* BaAl2TiO6 in R32, at 4.5 GPa: PBEsol calculated band-gap energy 1.6 eV
* BaSrTiZrO6 in F-43m, -2.4% biaxial strain in the (001) plane: rigid-ion Morse (force field) V/N 13 Å3/atom
* MgAu3 in Pm-3m: AM05 ΔH_f -0.4 eV per atom
* InAl2P3 in P3m1, +2% uniaxial strain along [1-100], other dimensions held: PBE average nearest-neighbor distance 2.417 angstrom, shortest Al–neighbor distance in the first coordination shell 2.375 angstrom, longest Al bond length in the first coordination shell 2.457 angstrom
* SnGeSi2O8 in Cmm2, +1.2% uniaxial strain along [100]: MACE-MPA-0+D3(BJ) (machine-learned potential) E(ε) − E(0) 1.808 meV/atom, uniaxial stress (tension positive) 5.104 GPa
* ZnGeN2 in P-6m2: rVV10 density of states N(E) averaged over approximately E_F ± 0.2 eV 0.442 states/eV per atom, average Fermi velocity 3.030 10⁵ m/s
* LiMnPO4 in I-4: PBE crystal density 2.894 g/cc, average nearest-neighbor distance 1.697 angstrom, lattice parameter a 4.884 angstrom, c 7.547 angstrom, shortest distance between manganese and a neighbouring atom 2.067 angstrom; vs observed: LiMnPO4 (lithiophilite, Pnma): density = 3.34 g/cm³
* Ca3Ag3PAs2 in P-6: PET-OMat-S (machine-learned potential) V/N 21 Å3/atom
* Ti5NiAs2 in I4/mcm: PBE ΔH_f -0.7 eV per atom
* GaAlBN3 in P3m1, at 6 GPa: rSCAN calculated minimum vertical band gap 3.964 eV
* HfS in P6_3mc: PET-MAD-S 1.6 (machine-learned potential) ΔH_f -1.1 eV per atom
* AlBNAs in Pmm2, at 4 GPa: PBEsol longest N bond length in the first coordination shell 1.560 angstrom, volumetric change -2.769 %